{"formula": "intermetallic Mg₄LaAl₃", "sg": "P4/mmm", "case": "biaxially strained by -3% in the (100) plane, cell otherwise fixed", "xc": "PET-MAD-S 1.6 (machine-learned potential)", "strain energy per atom [meV atom⁻¹]": 15.99, "avg. in-plane stress (+ = tension) [GPa]": -3.818}
{"formula": "OsO₂F₄", "sg": "P6₁", "case": "biaxially strained by +1% in the (0001) plane", "xc": "r2SCAN+D3(BJ)", "strain energy per atom [meV atom⁻¹]": 0.285, "avg. in-plane stress (+ = tension) [GPa]": 0.338}